Calculated properties

When cyclo-CH(SiI3)CHCHCHCH/Ti5Si3(0001) (Si/Ti termination) is calculated with optB88-vdW//rev-vdW-DF2 (remark: the same calculation in rev-vdW-DF2 missed its lab check; the program warned about an electronic state; some starts fell apart, so it may be short-lived), the adsorption energy ΔE_ads (exothermic negative) is -2.42 eV and the formation energy relative to HI(g), SiH4(g), CH4(g) and H2(g) is 1.30 eV.
When TiBr4 adsorbed on a silicon-terminated C54 TiSi2(111) surface already carrying 3.7 N(CH3)2 per square nanometer (surface cell area 1.36 nm²) is calculated with r²SCAN+rVV10//rev-vdW-DF2 (remark: the same calculation in rev-vdW-DF2 missed its lab check on clean surfaces; an adsorbed state may be short-lived), the adsorption energy ΔE_ads (exothermic negative) is -0.82 eV.
We ran optB88-vdW//rev-vdW-DF2 on chlorine adatom on the aluminum-terminated Ni2Al3(10-11) surface (remark: the same calculation in rev-vdW-DF2 missed its lab check) and found that its adsorption energy ΔE_ads (exothermic negative) is -4.35 eV and its energy of formation from HCl(g) and H2(g) is -2.15 eV.
When SiCl4(ads) on (Ni,Si)-terminated NiSi(111) with PF3(ads) already present at 2.6 nm⁻² (surface cell area 1.16 nm²) is calculated with rev-vdW-DF2 (remark: this method missed its lab check on clean surfaces), the adsorption energy ΔE_ads (exothermic negative) is -0.38 eV and the weakening of adsorption relative to the clean surface (positive if weaker) is 0.02 eV.